{"formula": "4H-SiC", "sg": "P63mc", "case": "C on Si's site next to vanadium (V, which isn't a vacancy) on Si's site, 4H polytype, charge 0, spin 1/2, on the quasi-cubic site of Si and the quasi-cubic site of Si, about C1 symmetry, nucleus: Si with 4 C at 1.86 to 1.89 Å, 3.13 Å from the atom with the most spin", "xc": "DD-PBE0 on HSE06 geometries", "Voronoi atomic spin population ρ [electrons]": 0.006}
{"formula": "monoclinic HfO2", "case": "S_O-Cu_i associate, charge 0, spin 1/2, on the O site with 3 Hf at a mean 2.08 Å, about C1 symmetry, nucleus: Hf with 7 O at 2.08 to 2.25 Å and 1 Cu at 2.84 Å, 2.84 Å from the atom with the most spin", "xc": "r2SCAN on HSE06 geometries", "remark": "this charge is never the stable one", "Voronoi atomic spin population ρ [electrons]": 0.076}